Crystal  Symmetry  Case  Method  Remark  Result
ordered Sc0.125Al0.875N  Cm, No. 8  point defect As_N, atomically ordered alloy, substitution at the 2a Wyckoff site, 4 neighbouring Al atoms, average site–Al distance 1.94 Å  HSE  -  d_NN(As–N) at q = +6 1.84 angstrom; displacement of As from the lattice site in charge state +6 1.46 angstrom; d_NN(As–Al) at q = +2 2.35 angstrom; displacement of As from the lattice site in charge state +2 0.16 angstrom; d_NN(As–Al) at q = +1 2.31 angstrom; displacement of As from the lattice site in charge state +1 0.09 angstrom
α-N4Si3  P31c, No. 159  point defect As_Si, 6c Wyckoff site, 4 N neighbors, mean distance 1.74 Å  DD-RSH-CAM  -  d_NN(As–N) at q = +1 1.76 angstrom; displacement of As from the lattice site in charge state +1 0.01 angstrom; d_NN(As–N) at q = -1 1.87 angstrom; displacement of As from the lattice site in charge state -1 1.45 angstrom; d_NN(As–N) at q = -3 1.90 angstrom; displacement of As from the lattice site in charge state -3 1.71 angstrom
Al7BN8  Cm, No. 8  point defect As_Al, ordered alloy, Wyckoff position 4b, coordinated by 4 N at an average distance of 1.90 Å  r²SCAN  this charge state isn't settled  d_NN(As–N) at q = -4 2.15 angstrom; displacement of As from the lattice site in charge state -4 0.72 angstrom
wurtzite GaN  P63mc, No. 186  point defect As_Ga  r²SCAN  this charge state isn't settled  d_NN(As–N) at q = 0 1.94 angstrom; displacement of As from the lattice site in charge state 0 0.01 angstrom
cubic BN  -  point defect As_i  HSE  the guest may have taken a host atom's site  d_NN(As–N) at q = +3 1.76 angstrom; d_NN(As–N) at q = +1 1.77 angstrom; d_NN(As–B) at q = 0 1.83 angstrom; d_NN(As–B) at q = -1 1.83 angstrom
GaAl7N8  Cm  interstitial As, an ordered alloy  HSE  this charge state isn't settled  d_NN(As–N) at q = +5 1.77 angstrom; d_NN(As–N) at q = +3 1.87 angstrom; d_NN(As–N) at q = 0 1.77 angstrom; d_NN(As–N) at q = -1 1.85 angstrom